DFT results

Calculations on C11H9F3N4O7S (P-1, no. 2) with r2SCAN+rVV10 yield a calculated lowest direct bandgap of 2.48 eV.
With r²SCAN, we obtain for intermetallic PdAuBi (Cmcm, no. 63) a number of electrons in occupied 6p states per Bi atom of 3.0 and an occupied Bi 6p band center relative to the Fermi level of -3.39 eV.
With HSE, we obtain for the thallium molybdenum fluoride TlMoF6 (C2/m, no. 12) a calculated energy gap of 2.06 eV.
With r²SCAN, we obtain for HfTi2NiIr2Al3 (Amm2, no. 38) a G of 94.1 GPa, a tensile modulus of 240 GPa, a Poisson's ratio (μ) of 0.28, a calculated density of 9.63 g/cm3, a K of 180 GPa and a universal anisotropy index A^U of 0.12.
With HSE, we obtain for Hf2TeSe3 (P-3m1) a calculated lowest direct bandgap of 0.65 eV, a calculated fundamental gap including spin–orbit effects of 0.27 eV and a calculated lowest direct bandgap including spin-orbit interaction of 0.39 eV.
Calculations on In2HfTeO8 (Cmmm) with r²SCAN yield a minimum Te–O interatomic distance of 1.92 Å, a minimum Hf–O interatomic distance of 2.01 Å and a minimum In–O interatomic distance of 2.10 Å.
With r2SCAN+rVV10 shifted to the HSE06 gap, we obtain for the cesium gallium uranium sulfide CsGaUS4 (P21/m, no. 11) a long-wavelength refractive index of 2.26, an electronic part of the relative permittivity (ε_el) of 5.11, a refractive index at a wavelength of 589 nm of 2.41, a birefringence in the long-wavelength limit of 0.121, a Δn(589 nm) of 0.216 and an optical absorption edge at 1 μm⁻¹ (direct transitions only) of 2.34 eV.
With r²SCAN, we obtain for CdAsO2F (P21/m, no. 11) a mean Bader effective charge Q_B of Cd of 1.42 e, a mean Bader effective charge Q_B of As of 1.80 e, a mean Bader effective charge Q_B of O of -1.22 e and a mean Bader effective charge Q_B of F of -0.78 e.
Calculations on CsAs2Te4 (P1, no. 1) with r2SCAN+rVV10 yield a number of electrons in occupied 5p states per Cs atom of 6.0, a cesium 5p band centre (filled states only, valence band top at zero) of -8.44 eV, a number of electrons in occupied 4s states per As atom of 1.8, an arsenic 4s band centre (filled states only, valence band top at zero) of -10.66 eV, a number of electrons in occupied 4p states per As atom of 3.1 and an arsenic 4p band centre (filled states only, valence band top at zero) of -3.42 eV.
Calculations on intermetallic ZrPt2Cu2 (C2/m, no. 12) with r²SCAN yield a Fermi-level density of states of 0.46 per eV per atom.
Calculations on Cs3As2F9 (P-3m1, no. 164) with r²SCAN yield a formation energy per atom of -2.61 eV/atom.
With r2SCAN+rVV10, we obtain for AgSn3Se4 (Cmmm) a mean Bader effective charge Q_B of Ag of 0.39 e, a mean Bader effective charge Q_B of Sn of 0.96 e and a mean Bader effective charge Q_B of Se of -0.82 e.
With r²SCAN, we obtain for the magnesium scandium zirconium nitride MgScZr2N4 (Imma, no. 74) (remark: metallic, and in good metals electrons carry most of the heat) a B/G ratio of 1.35, a longitudinal sound velocity v_L of 8.79 km/s, a sound velocity v_T (shear mode) of 5.36 km/s, a mean sound velocity v_m of 5.92 km/s, a Debye temperature (Θ_D) of 780 K and a glass limit of κ_lat of 2.1 W/(m K).
Calculations on Mn2Pd5Ga (Pbam) with r²SCAN yield a manganese site moment of 4.18 μ_B and a gallium site moment of -0.04 μ_B.
Calculations on the thallium copper chromium fluoride Tl3Cu2CrF9 (C2/m, no. 12) with r2SCAN+U yield a size of the spin moment per copper atom with spin-orbit interaction included of 0.41 μ_B, a size of the spin moment per chromium atom with spin-orbit interaction included of 2.41 μ_B and a total spin magnetic moment with spin-orbit coupling of 3.99 μB per formula unit.
With r²SCAN, we obtain for FeMo2Se4 (P-1) a m*_h (21° off [10−1]) of 0.33 m_e, a m*_h (25° off [1−11]) of 0.61 m_e and a hole effective mass at 18° from the normal to the ac plane of 2.2 m_e.
With r2SCAN+U, we obtain for GaCrF5 (C2/c) a mean Bader effective charge Q_B of Ga of 2.24 e, a mean Bader effective charge Q_B of Cr of 1.65 e and a mean Bader effective charge Q_B of F of -0.78 e.
Calculations on BaSbS2F (P-1, no. 2) with r2SCAN+rVV10 shifted to the HSE06 gap yield a calculated E_onset − E_g of 0.19 eV, an optical absorption edge at 10 μm⁻¹ (direct transitions only) of 2.90 eV, a direct absorption coefficient at 589 nm of 0.00 per μm and an ideal solar cell efficiency for a 0.5 μm thick absorber with direct absorption only of 8.9 %.
With r²SCAN, we obtain for intermetallic Au3Ga2Al (Pmmn, no. 59) a main component V_zz of the EFG tensor at Ga of -8.60 ×10²¹ V/m², an EFG asymmetry parameter η at the Ga site of 0.05, a magnitude of C_Q(Ga) of 35.6 MHz, a highest nuclear quadrupole resonance frequency of gallium of 17.8 MHz, a main component V_zz of the EFG tensor at Al of -3.04 ×10²¹ V/m² and an EFG asymmetry parameter η at the Al site of 0.04.
Calculations on intermetallic PdPtCu6 (P4/mmm, no. 123) with r²SCAN yield a calculated energy gap of 0.00 eV.
Calculations on intermetallic Ba3Au2Zn4 (C2/m, no. 12) with r²SCAN yield an imaginary dielectric function ε_2 (interband only) at 3 eV of 3.7 and an imaginary dielectric function ε_2 (interband only) at 5 eV of 4.7.
Calculations on C3H9AlCl3P (P21/m) with r2SCAN+rVV10 shifted to the HSE06 gap yield a refractive index n for 589 nm light polarised at 11° to the c axis of 1.66, a n (λ = 589 nm, E at 12° to a) of 1.67 and a RI at 589 nm (along b) of 1.67.
With r²SCAN, we obtain for CaFeRhC2 (I-4m2) a resistivity–mean free path product along the worst axis of 44.4 ×10⁻¹⁶ Ω m².
Calculations on ordered Cs1.5Rb0.5AuAs (Pm, no. 6) with r2SCAN+rVV10 yield an E(VB) − E(VB−1) of 0.81 eV.